Computed values

- Ta(CH<sub>3</sub>)<sub>2</sub>(NH)Cl(ads) on nitrogen-terminated ε-TaN(10-11): rev-vdW-DF2 (remark: some starts fell apart, so it may be short-lived) C-H bond length within the adsorbate 1.14 Å, Ta-Cl bond length within the adsorbate 2.38 Å, Ta-N bond length within the adsorbate 2.08 Å
- SiH<sub>3</sub>CH<sub>3</sub> adsorbed on the PF<sub>3</sub>-precovered (2.6 nm⁻²), Ni/Si-terminated NiSi(111) surface, surface cell area 1.16 nm²: rev-vdW-DF2 C-H bond length within the adsorbate 1.10 Å, C-Si bond length within the adsorbate 1.87 Å, longest Si-H bond length within the adsorbate 1.55 Å